At the HSE level, Ti2Pt2GeSi in R3m shows a computed band gap of 1.66 eV.

According to r²SCAN+D3(BJ), Ta3C2As in #194 has a volume of 12.9 Å³ per atom.